We ran HSE06 on IrSbAs (P21/c) and found that its calculated least direct gap is 1.35 eV.
We ran HSE06 on BiRhSe (P213) and found that its calculated least direct gap is 1.04 eV.